{"formula": "Cu₂NiSc₃", "sg": "#65", "case": "at p = 6 GPa", "xc": "DFT (PBEsol)", "cell volume per atom [Å3/atom]": 15.3}
{"formula": "YCsO₂", "sg": "#194", "xc": "PET-OMat-S (machine-learned potential)", "direction-averaged lattice contribution to the thermal conductivity at room temperature [W/m·K]": 4.703, "phonon thermal conductivity κ_ph in the plane normal to c at room temperature [W/m·K]": 5.510, "κ_L,c(300 K) [W/m·K]": 3.091, "average κ_L at room temperature (isotopically pure) [W/m·K]": 4.704}